First-principles data

[r2SCAN with HSE06 band edges] Bi2O2S in Pnnm, O vacancy, in the growth that favours it most (remark: further charges may be stable): defect formation enthalpy with the Fermi energy at midgap = -0.28 eV